Computed values

Task: estimate the r2SCAN result for LuCo in I41/amd, #141.
Answer: shear modulus of elasticity 44 GPa and Young's modulus 112 GPa

Q: What does r2SCAN+rVV10 give for CO2-I?
A: The magnetic moment per atom is 0.00 μB/atom.